Crystal; System; Method; Remark; Result
4H-SiC; H_i-C_Si pair, 4H, q = -1, Si site (4 × C at 1.88–1.89 Å); DFT (r2SCAN); -; "Bader charge of Si (mean over 3 atoms 3.2 Å from the defect's centre) 2.74 e; Bader charge of C (mean over 2 atoms 4.7 Å from the defect's centre) -2.74 e"
oxygen vacancy in amorphous indium–gallium–zinc oxide (In:Ga:Zn atomic ratio 1:1:2); number of atoms: 162, sample index: 7, Fermi level: CBM, reference: ½O2; DD-PBE0; "a learned potential made the glass; not checked against measurements"; "formation energy at the most stable site (charge +2) 3.29 eV; formation energy at the most stable site (charge 0) 2.68 eV"